Computed values

Formula; Space group; Case; Functional; Work function [eV]
NbIr3; P63/mmc; (10-10) surface, 9.6 Å film; rVV10+SOC; 4.90